First-principles data

crystal  symmetry  theory  result
antiperovskite tetramanganese nitride  #221  r2SCAN  mean Bader atomic volume of manganese 13.3 Å^3; mean Bader atomic volume of nitrogen 9.7 Å^3
Sc3Au4Al2  C2/m  r2SCAN  free-carrier plasma energy without interband screening 4.17 eV; unscreened plasma energy (minimum over polarisation directions) 3.17 eV; position of the lowest plasmon resonance 12.20 eV; −ε1/ε2 at 633 nm 0.18; solar absorptance at zero transmittance 42 %; visible light transmission (VLT) through a 10 nm film 31 %
C22H18CuN10O14S4  P-1  r²SCAN+rVV10  minimum copper–oxygen bond distance d_min 1.96 Å
Li2BaPu2O7  #139  r2SCAN  minimum plutonium–oxygen bond distance d_min 1.99 Å; minimum lithium–oxygen bond distance d_min 2.18 Å; minimum barium–oxygen bond distance d_min 2.93 Å
K2Pu2I2Cl5  #139  r²SCAN+rVV10  ΔHf -2.1 eV/atom
Sr2Ir3PdGa4  P-4m2  r2SCAN  worst-axis ρ0λ 29.1 ×10⁻¹⁶ Ω m²
CsC4O3N2H4I  #2  r2SCAN  rigidity modulus 5.8 GPa; Young's modulus (Y) 15.1 GPa; lateral contraction ratio ν 0.29; crystallographic density Dx 2.71 g cm⁻³; bulk modulus of elasticity 11.0 GPa; A^U 1.8
KAlH2  Cmcm  r²SCAN shifted to the HSE06 gap  static refractive index n(0) 2.22; optical dielectric constant 4.93; real refractive index (589 nm) 2.82; Δn (long-wavelength limit) 0.835; Δn at 589 nm 2.132; direct absorption edge (α = 1 μm⁻¹) 1.77 eV